Computed values

DD-RSH-CAM gives a rhodium atom occupying a bismuth lattice site in rhombohedral bismuth selenide a distance from the Rh atom to its nearest neighbour, Se (charge 0) of 2.52 Å and a displacement of the Rh atom from the lattice site (charge 0) of 0.35 Å.